DFT results

crystal & system & theory & remark & O 1s chemical shift in binding energy, referenced to the average of all O sites in the defect-free film [eV] \\
\hline
InGaZnO$_4$ (amorphous, quench rate = 3 K/ps) & O atom (neighbours Ga at 1.84 Å (which has 4 O), Zn at 1.99 Å (4 O), Zn at 2.05 Å (4 O), Zn at 2.10 Å (4 O)), defect-free, quenched sample 3 & HSE06 ΔSCF on r2SCAN geometries & not checked against measurements; a learned potential made the glass & 0.34 \\